First-principles data

At the HSE06//r2SCAN+rVV10 level, Si(111)-(2×2) with adatoms and rest atoms and 3.9 HBr nm⁻² adsorbed on the initially clean surface (1.53 nm² cell) (remark: a rebuilt layer, which a real surface needn't reach; r2SCAN+rVV10 missed its lab check on level shifts) shows a HOMO level of the slab's upper half relative to vacuum of -5.74 eV and a local LUMO energy in the slab's upper half (vacuum level as zero) of -4.08 eV.
According to HSE06//r2SCAN+rVV10, hydroxylated monoclinic ZrO2(001), with 7.5 bridging OH per nm², after replacing 5.6 OH per nm² by Cl (1.07 nm² cell) has a HOMO level of the slab's upper half relative to vacuum of -8.09 eV and a local LUMO energy in the slab's upper half (vacuum level as zero) of -3.40 eV.